Computed values

a-HfO2 with OH coverage of 6.7 nm⁻², surface Hf atom (bonded to 6 O, and to F of the adsorbate; 3.0 Å below the adsorbate-free surface's top heavy atom) beside reacted HF (split into F (on Hf) and H (on O)), adsorption density 0.84 nm⁻²
functional: HSE06 ΔSCF on r²SCAN+rVV10 geometries
remark: its lab check passed, but had no case like this; one small patch, and a learned potential made the glass; other products may be lower; less sure for a transition metal in a compound
Hf 4f7/2 relative binding energy (substrate line set to zero): 0.64 eV